Simulation summary

formula  symmetry  case  method  remark  result
amorphous phase of In-Ga-Zn-O with 1:3:6 cation stoichiometry  -  Ga atom (neighbours O at 1.82, 1.89 and 1.90 Å; H at 1.55 Å; nearest metal Zn at 2.90 Å; 1.55 Å from the defect) at an O vacancy holding one H (charge +1; as H on metal; the missing O was bonded to 2 Ga and 1 Zn; nearest metals Ga at 1.8 Å, Zn at 2.3 Å, Ga at 2.3 Å, Zn at 3.1 Å and Ga at 3.1 Å)  r2SCAN meta-GGA  such values missed their lab check; a learned potential made the glass  quadrupole coupling C_Q of ⁷¹Ga -25.6 MHz; field-gradient asymmetry η 0.38
Mo vacancy on Si-terminated A15 Mo3Si(110)  -  non-reconstructed surface, lowest-γ termination  RPBE  not checked against measurements; uses lower magnetic states in which it wasn't relaxed  effective formation energy (against the bulk, stoichiometric crystal at 300 °C) 1.57 eV
monoclinic ZrO2  P21/c  interstitial H, charge -1, C1 symmetry, local vibrational mode: the 3rd highest of 3  r2SCAN meta-GGA  -  share of the mode's kinetic energy (on the defect's H) 0.79; share of the mode's kinetic energy (on an O 2.17 Å from the defect's H) 0.09; share of the mode's kinetic energy (on an O 2.25 Å from the defect's H) 0.06
Co(0001) with 4.8×10¹⁴ cm⁻² I adsorbed on the terrace  -  etch step *CoI + *I → CoI2(g) (the Co is an adatom, and takes I from the terrace), 0.84 nm² slab cell  r2SCAN+rVV10  not checked against measurements; another form of the site takes a further ligand with no barrier; other bonds change too  reaction energy (to the adsorbed products, before desorption) -0.27 eV
monolayer MoS$_{2}$ with an adsorbed Fe_3 cluster  -  no reaction with the surface  rev-vdW-DF2  the same calculation in r2SCAN+rVV10 missed its lab check; rests on an intact structure that is metastable against reacting with the surface  energy of the heaped or upright form less the flat-lying form -0.07 eV
wz-Zn$_{0.67}$Mg$_{0.33}$O with a cation-site Ca concentration of 4.17%  -  stress-free, Zn$_{30}$Mg$_{16}$Ca$_{2}$O$_{48}$ SQS supercell, one configuration, monodomain  HSE06 hybrid DFT  the same calculation in r2SCAN+rVV10 missed its lab check  piezoelectric constant d33 14.9 pm/V; piezoelectric constant d31 -6.6 pm/V; piezoelectric constant d15 -9.0 pm/V; piezoelectric constant d33,f of a clamped film (along c) 7.70 pm/V
the gas-phase reaction IrCp(C4H6) → Ir(C4H6) + Cp  -  C4H6: butadiene  PBE0-D3(BJ)  -  shortest Ir-C distance to the leaving ligand in the reactant 2.178 Å; longest Ir-C distance to the leaving ligand in the reactant 2.248 Å; total Wiberg-Mayer bond order to the leaving ligand 1.42; Bader charge on the leaving ligand in the reactant -0.23 e; electronic dissociation energy to unrelaxed fragments 591 kJ/mol
amorphous InGaZnO$_{4}$ with an amorphous HfO$_{2}$ overlayer  -  Hf atom (bonded to 4 O at 1.95 to 2.01 Å and 1 F at 2.30 Å; bonded to the added F; 1.4 Å into the amorphous HfO2 from the interface) at an O vacancy with added F (charge +1; 0.8 Å into the amorphous InGaZnO4 from the interface) in a stack  HSE06 hybrid DFT  one small model of the interface; includes a wider rearrangement of the stack; atoms move off their sites  intrinsic-atomic-orbital (IAO) charge of Hf (ground state) 1.57 e
low-density a-InGaZnO$_{4}$ (ρ = 5.24 g/cm³)  -  O atom (bonded to 2 Ga and 1 Zn; 3.11 Å from the defect) at an O vacancy holding one H (charge +1; as H on metal; the missing O was bonded to 2 In, 1 Ga and 1 Zn; nearest metals Ga at 1.8 Å, Zn at 2.0 Å, In at 2.5 Å, In at 3.1 Å and In at 3.7 Å)  HSE06 on r2SCAN geometries  such values missed their lab check; a learned potential made the glass  quadrupole coupling C_Q of ¹⁷O 4.86 MHz
shorted Hf$_{0.5}$Zr$_{0.5}$O$_{2}$-based FeCAP (Pca21 phase, (111) orientation) with VN(111) electrodes terminated by vanadium  -  6 cation planes thick, ordered alloy, rock-salt VN strained to fit the film, abrupt single-domain model, polarization counted from cubic fluorite, at the interface that the polarization points toward  r2SCAN+rVV10  not checked against measurements; the electrode is strained by up to 6.9%; an electrode reconstructed  distance from the film's outermost cations to the electrode's first plane 2.71 Å; buckling of the electrode's first plane 0.19 Å; Bader charge of the nearer half of the electrode 3.43 e/nm²; mean Bader charge of the film's outermost O -1.33 e; greatest height of the film's O beyond its outermost cations 1.53 Å
CH$_{3}$CHCHC(a) → CH$_{3}$CCHC(a) + H(a) on the Al-terminated (001) face of θ-CuAl$_{2}$  -  -  r2SCAN+rVV10//rev-vdW-DF2  not checked against measurements; the surface itself rearranges  reaction energy (each species adsorbed separately) 0.65 eV
atomic Ir adsorbed on Ir(111) precovered with 16.5 Si per nm²  -  1.03 nm² cell  optB88-vdW//rev-vdW-DF2  the same calculation in rev-vdW-DF2 missed its lab check on clean surfaces; the surface itself rearranges; the layer has a lower arrangement that the search missed; the layer is metastable  formation energy (against Ir(s)) -0.84 eV; change in adsorption energy from the clean surface (positive if weaker) -2.57 eV
clean (110) facet of W  -  reaction HfCp(NMe2)3 → Hf(C5H5)(NMe2)2* + NMe2* (HfCp(NMe2)3 = (cyclopentadienyl)tris(dimethylamido)hafnium) at a full inhibitor layer of butanethiol (bound by BuSH → C4H9* + S* + ½ H2; 2.7 per nm²), cell footprint 1.48 nm², gas pressure set to 10 Pa  transition-state theory on rev-vdW-DF2//r2SCAN+rVV10  not checked against measurements; an unconfirmed saddle; the inhibitors move aside, over an unknown barrier; the product can fall back, so it assumes a further step that takes 1 s; with estimated vibrations  log10 of the net rate per site in s⁻¹, ignoring competing reactions (150 °C) -26.3; log10 of the net rate per site in s⁻¹, ignoring competing reactions (250 °C) -25.1; log10 of the net rate per site in s⁻¹, ignoring competing reactions (350 °C) -24.3
CaAg2Ge2  I4/mmm  r2SCAN structure  r2SCAN + Boltzmann transport with a constant mean free path  this method missed its lab check; the mean Hall coefficient's sign depends on the scattering that is assumed; the bands' parts of the mean Hall coefficient nearly cancel, so unequal scattering could change even its sign  ordinary weak-field Hall coefficient at 295 K (negative if electron-like) (field along a) 0.347 ×10⁻¹⁰ m³/C; ordinary weak-field Hall coefficient at 295 K (negative if electron-like) (field along c) -0.072 ×10⁻¹⁰ m³/C; ordinary weak-field Hall coefficient at 295 K (negative if electron-like) (averaged over directions) 0.208 ×10⁻¹⁰ m³/C
amorphous SiO2 with 4.1 OH per nm²  -  tetrakis(dimethylamido)hafnium adsorbed on a full inhibitor layer of 1,3-diisopropylimidazol-2-ylidene (bound by IiPr + H* → C9H17N2*; 0.7 per nm²), 1.45 nm² cell, gas at 10 Pa  transition-state theory on optB88-vdW//r2SCAN+rVV10  not checked against measurements; one patch of a glass that a learned potential made; the slab has a lower form; with estimated vibrations  log10 of the equilibrium fractional coverage by the intact molecule, ignoring reactions (250 °C) -3.8
fluorinated monoclinic HfO$_{2}$($\bar{1}$11) surface with 18.3 F atoms per nm²  -  one impact of a neutral 35 eV Ar atom, incidence ⊥ surface, F 1.14 Å off the incident axis at height 1.0 Å, Hf 1.30 Å off it at depth 0.5 Å, slab T = 0 K, depth from the top host atom (+ below, − above)  r2SCAN molecular dynamics  one trajectory, not a mean  depth of the projectile (at 29 fs) -0.83 Å; depth of the projectile (at 39.8 fs) -0.26 Å; depth of the projectile (at 78.3 fs) -0.39 Å; depth of the projectile (at 107.6 fs) -1.56 Å; depth of the projectile (at 121.3 fs) -2.19 Å; depth of the projectile (at 148.2 fs) -3.45 Å
vapor-phase elimination of atomic Cl from WF$_{2}$Cl$_{2}$ to give WF$_{2}$Cl  -  -  B2GP-PLYP-D3(BJ)//ωB97X-D3(BJ)  not checked against measurements  bond dissociation energy at 0 K 3.76 eV
dissociative electron attachment to gas-phase AlHF$_{2}$ yielding H⁻ and AlF$_{2}$  -  -  ωB97M-V//ωB97X-D3(BJ)  not checked against measurements  thermochemical threshold energy at 0 K 2.94 eV
CHCHCHCHCH on Ru(0001)  -  -  RPBE//rev-vdW-DF2  the same calculation in rev-vdW-DF2 missed its lab check  formation energy (against CH4(g) and H2(g)) 5.54 eV
aqueous cleavage of the Si-H bond of SiH(SiH3)2-H (a cluster model of silicon) by two HF  -  associative reaction path, 1 M etchant as a preformed complex, 3 added explicit waters  PBE0-D3(BJ)/SMD//B3LYP-D4  this method missed its lab check; the change with temperature is unreliable  log10 of the Eyring rate per bond in s⁻¹ (80 °C, 1 mol/L of preassociated etchant) -2.1
free-standing slab model of the anatase (I41/amd) TiO$_{2}$ (100) surface containing 8 cation layers  -  2×1 in-plane cell, uptake of 10 H$_{2}$O per face per 72 Å²  r2SCAN on r2SCAN+rVV10 geometries  the same calculation in r2SCAN+rVV10 missed its lab check  surface energy (mean of both faces, relative to the crystal and free H2O at 0 K) -0.93 J/m2; energy change from the bare film (per H2O taken up, negative if favorable) -0.768 eV
Si$_{3}$N$_{4}$/GaN(1$\bar{1}$00)  -  N atom (bonded to 3 Si at 1.76 to 1.78 Å; 5.5 Å into the amorphous Si3N4 from the interface) in a stack  HSE06 ΔSCF  atoms' shifts narrowly missed their lab check; one small model of the interface; includes this model's interface dipole  core-level N 1s binding-energy shift (relative to the mean line inside the GaN) -0.43 eV
cleavage of the Ti–O bond by aqueous OH⁻ in the Ti(OH)$_{2}$F-OTi(OH)$_{3}$ cluster model of TiO$_{2}$  -  3 extra explicit H2O, [etchant] = 1 M, hydrolysis pathway  ωB97M-V/C-PCM//B3LYP-D4  this method missed its lab check; includes the metal's uptake of water; the metal may hold too few waters; forms with a further bridge, which can be much lower, were left out  Gibbs energy of the reactant complex relative to the separated reactants (25 °C) -69.9 kJ/mol; Gibbs energy of the transition state relative to the separated reactants (Ti-O breaks, 25 °C) -29.5 kJ/mol; Gibbs energy of the product complex relative to the separated reactants (25 °C) -34.6 kJ/mol
Ti(NH)F$_{4}$* + H* -> Ti(NH)F$_{3}$* + HF* on N/Ti-terminated TiN (100)  -  -  optB88-vdW//rev-vdW-DF2  the same calculation in rev-vdW-DF2 missed its lab check; a reactant or product has no intact minimum  activation barrier from the separately adsorbed reactants 1.49 eV
clean Mo(110) single-crystal surface  -  ordered monolayer of the carboxylic acid C9H18O2 (R-COOH → RCOO* + ½ H2, R = octyl), 2-molecule cell, 4.09 molecules/nm²  optB88-vdW on rev-vdW-DF2 geometries  not checked against measurements; a carboxylate has bent over, and binds through its carbon too  reaction energy per molecule (from the uncoated surface and the gas, negative if favourable) -3.20 eV
gaseous W(C6H6)2  -  name: bis(benzene)tungsten  PBE0-D3(BJ)//ωB97X-D3(BJ)  not checked against measurements  vertical ionization energy 5.15 eV; adiabatic ionization energy 5.21 eV
Cl atom transfer from adsorbed AlCl3F to the Al-terminated Al3Ti(110) surface, leaving AlCl2F*  -  -  rev-vdW-DF2  -  Al-Cl distance in the transition state (breaking bond) 2.73 Å; magnitude of the transition state's imaginary frequency (rigid slab) 35 cm-1; net Bader charge on the adsorbate in the transition state -2.06 e; zero-point correction to the forward barrier 0.00 eV
lanthanum copper antimonide (LaCuSb$_{2}$)  P4/nmm  after r2SCAN structural relaxation  LAK  without dispersion, so weakly bound layers or chains may lie too far apart  mean Fermi velocity 9.88 ×10⁵ m/s
In-O bond breaking by NH$_{3}$(aq) in In$_{2}$O$_{3}$ modeled as an In(OH)$_{2}$(H$_{2}$O)-OIn(OH)$_{2}$(H$_{2}$O) cluster  -  pathway with the entering group first bound to the metal, at 1 M etchant with 3 more explicit waters  r2SCAN-D4/SMD//B3LYP-D4  this method missed its lab check; includes the metal's uptake of water; the metal may hold too few waters; forms with a further bridge, which can be much lower, were left out  Gibbs energy of the reactant complex relative to the separated reactants (25 °C) -50.4 kJ/mol; Gibbs energy of the first transition state relative to the separated reactants (In-N forms, 25 °C) -27.5 kJ/mol; Gibbs energy of the intermediate relative to the separated reactants (with the bond whole and a new group other than water on the metal, 25 °C) -77.5 kJ/mol; Gibbs energy of the second transition state relative to the separated reactants (In-O breaks, 25 °C) -37.3 kJ/mol; Gibbs energy of the product complex relative to the separated reactants (25 °C) -46.4 kJ/mol
gaseous AlMe2(NH3)  -  name: amminedimethylaluminium  ωB97X-D3(BJ)  -  Hirshfeld charge on the Al atom 0.20 e; Hirshfeld charge on each methyl ligand -0.25 e; Hirshfeld charge on the ammine ligand 0.29 e; Hirshfeld spin population on the Al atom 0.78; Hirshfeld spin population on each methyl ligand 0.08; Hirshfeld spin population on the ammine ligand 0.07
adatom of W on free-standing monolayer WS2 (2H) under 2% biaxial compression  -  -  HSE06 hybrid DFT  the same atoms are lower as another defect; the spin is unsure; such sites, shapes and spins missed their lab check  net spin moment (charge -1) 3 μB
[HfCl$_{4}$···cyclo-(OSiH$_{2}$OSiH$_{2}$OSiH$_{2}$OSiH$_{2}$)]‡ transition state on the gas-phase pathway to Hf(OSiH$_{2}$OSiH$_{2}$OSiH$_{2}$OSiH$_{2}$Cl)Cl$_{3}$  -  singlet path; second reactant: a molecular model of a siloxane ring of four Si; surface modeled: silica  ωB97X-D3(BJ)  another of the model's groups binds in the highest saddle, which may lie too low  magnitude of the imaginary frequency 106 cm-1; Hf-O distance (additional bond between the two reactants) 2.31 Å; Hf-O Mayer bond order (additional bond between the two reactants) 0.31; total Hirshfeld charge on the first reactant's atoms 0.01 e